First-principles data

zirconium tantalum niobium nitride ZrTaNbN in P4/nmm by PET-OMat-S (machine-learned potential) → formation energy referenced to the P4/nmm phases of ZrNb2N and ZrTa2N -4.924 meV/atom